PET-OMat-S (machine-learned potential) run on Co₃Pd₂RuSi₃ (space group Amm2), +0.75% shear strain between [001] and [100] finished: strain energy = 0.221 meV atom⁻¹, stress in shear = 0.725 GPa
MS2 run on Si₄Ge₃C (space group P-43m), -1.5% uniaxial strain along [111], other dimensions held (remark: doubtful: it includes the strain energy of another functional's geometry) finished: strain energy = -2.041 meV atom⁻¹